According to r2SCAN, the (130) face of ThSn2 [Cmcm] has a surface energy σ of 0.97 J/m2.
At the PBEsol level, the (111) surface of In2SbSe [P4/mmm] shows a surface energy σ of 0.44 J/m2.
According to r2SCAN+U, the (221) face of La3VO6 [Cmc2_1] has a surface energy σ of 0.81 J/m2.
At the r2SCAN level, the (301) face of Ti2AuBe2 [P4/mbm] shows a surface energy σ of 2.46 J/m2.
At the r2SCAN level, the (110) face of Cs24Pr7LuO24 [Cm] (remark: perhaps lowered by a distortion) shows a surface energy σ of 0.22 J/m2.
According to r2SCAN, the (111) face of A15 Nb3Al has a surface energy σ of 2.16 J/m2.
At the r2SCAN level, the (21-30) surface of Zr6CoAs2 [P-62m] (no spin) shows a surface energy σ of 1.70 J/m2.
According to r2SCAN, the (201) surface of CePd2Sn3 [Pbcm] has a surface energy σ of 0.93 J/m2.